We ran DFT (r2SCAN) on orthorhombic Ca1 La1 Si3 Zn1 (#69) and found that its reflectance (450 nm) is 45 %, its reflectance (550 nm) is 38 %, its reflectance (633 nm) is 38 % and its reflectance (650 nm) is 39 %.